DFT results

compound; system; method; remark; binding energy of the Cu 2p3/2 photoemission line (zero at the Fermi level, calibrated using one measured line) [eV]; Cu 2p3/2 chemical shift referenced to the substrate's own Cu 2p3/2 line [eV]
pristine Cu(111); "surface Cu atom (bonded to H and 9 Cu, and to Al of the adsorbate; 0.1 Å above the adsorbate-free surface's top heavy atom) beside the adsorbed product of the step AlHMe2 → AlMe2* + H*, surface coverage 1.14 nm⁻²"; RPBE ΔSCF on r2SCAN+rVV10 geometries; "its lab check passed, but had no case like this; the product may have lower forms"; 933.01; 0.20